DFT results

crystal & symmetry & case & theory & remark & result \\
\hline
Pb6STe5 & P-1 & neutral Pb vacancy (next to 2 S and 4 Te), 24-atom cell & r2SCAN & - & average outward movement of the atoms coordinating the defect site 0.070 Å; maximum host-atom displacement 0.289 Å \\
CoPt4Cu5 & P-1 & - & MACE-MPA-0 (machine-learned potential) & - & bulk elastic modulus 177 GPa \\
ordered Sn$_{0.375}$Ge$_{0.625}$ & P$\bar{4}$m2 & neutral H in an interstitial position, 32 atoms per supercell & r2SCAN & - & mean density of states in a window of roughly ±0.4 eV centred on E$_{F}$ 0.117 states/eV per atom \\
IrPd$_{2}$Te$_{6}$(10$\bar{1}$0) slab & P$\bar{3}$1m & 12.3 Å thin film & HISS & - & mean density of states in a window of roughly ±0.2 eV centred on E$_{F}$ 0.350 states/eV per atom \\
MgMn$_{5}$Se$_{6}$ & P$\bar{6}$2m & - & HSE06 & - & calculated energy band gap 1.64 eV \\
ScV$_{2}$B$_{6}$(10$\bar{1}$0) slab & P6/mmm & 18.1 Å thin film & HSEsol & doubtful: it includes the strain energy of another functional's geometry & surface energy per unit area 4.41 J m-2 \\
PbFe$_{2}$SnO$_{6}$(010) slab & Pmn2$_{1}$ & 11.0 Å thin film & r2SCAN & not the ground state & mean density of states in a window of roughly ±0.2 eV centred on E$_{F}$ 0.248 states/eV per atom; spin polarisation near the Fermi level -48.13 %; max. atomic spin moment m$_{s}$ 4.104 μ_B \\
VW & Fd-3m & - & HSE06 & - & mean density of states in a window of roughly ±0.2 eV centred on E$_{F}$ 0.790 states/eV per atom; mean Fermi velocity ⟨v$_{F}$⟩ 5.830 10⁵ m/s \\
YIrO4 & P21/c & - & HSE06 & doubtful: it includes the strain energy of another functional's geometry & ΔE$_{f}$ -1.85 eV atom⁻¹ \\
Hf2TiGeO8 & Pmmm & Zr substituting for Ti, 1 in 4 & PET-OMat-S (machine-learned potential) & - & substitutional energy -1.14 eV \\
Ca$_{3}$Mg$_{4}$La & P4/mmm & neutral Ca vacancy (site 1 of 2), 32-atom supercell, referenced to the pure elements & HSE06 & doubtful: it includes the strain energy of another functional's geometry & E$_{f}$ 1.36 eV \\
NiSi2 & Fm-3m & Re substituting for Si, 1 in 32 & vdW-DF-C09 & - & mean density of states in a window of roughly ±0.4 eV centred on E$_{F}$ 0.332 states/eV per atom \\
RuIr$_{2}$Cu$_{2}$Al$_{4}$ & C2 & Mn atom occupying a Ru lattice site, 1 out of 4 & BEEF-vdW & - & mean density of states in a window of roughly ±0.4 eV centred on E$_{F}$ 0.625 states/eV per atom; spin polarisation near the Fermi level 4.55 %; total spin moment per cell 3.218 μ_B; max. atomic spin moment m$_{s}$ 2.091 μ_B \\
CaMgIn & Pnma & - & AM05 & - & mean atomic volume 27.2 Å3/atom \\
Zr$_{2}$CoNi(010) slab & P2$_{1}$/m & 8.0 Å thin film & r²SCAN+rVV10 & - & surface energy per unit area 2.32 J m-2 \\
SnC(11$\bar{2}$0) slab & R$\bar{3}$m & 5.3 Å thin film & r²SCAN+rVV10 & doubtful: it includes the strain energy of another functional's geometry & surface energy per unit area 0.79 J m-2 \\
LaIr$_{2}$Al$_{3}$ & Cmcm & - & PBEsol & - & Debye temperature from elastic constants 308.3 K \\
SrH$_{4}$O$_{2}$Cl$_{2}$ & C2/c & S atom occupying a Cl lattice site, 1 out of 8 & r2SCAN & doubtful: it includes the strain energy of another functional's geometry & substitutional energy 3.24 eV \\
ilmenite CdSnO$_{3}$ & - & C atom occupying an O lattice site, 1 out of 24 & r2SCAN & doubtful & max. atomic spin moment m$_{s}$ 1.079 μ_B \\
YSc$_{4}$In$_{3}$N$_{8}$ & P2/m & C atom occupying a N lattice site (next to 4 In and 2 Sc), 1 out of 16 & r2SCAN & doubtful: the moment doesn't fit the electron count, so bands are partly filled on this k-mesh & calculated largest energy gap near the Fermi level 0.904 eV; calculated energy gap between occupied and unoccupied states 0.000 eV \\
orthorhombic CaPtH4 & Immm & (100) facet, 5.8 Å film & TM & - & calculated energy band gap 1.39 eV \\
KNbO$_{3}$ & Pm & Hf atom occupying a K lattice site, 1 out of 6 & PBEsol & - & substitutional energy -0.09 eV \\
Ca$_{2}$Pt$_{3}$NiGe$_{4}$ & C222 & - & BEEF-vdW & - & mean density of states in a window of roughly ±0.4 eV centred on E$_{F}$ 0.519 states/eV per atom \\
Zr$_{2}$MnRh & - & (110) film, approximately 11 Å thick, with Fe on the outermost Mn sites & HSE12 & - & calculated energy band gap 0.00 eV \\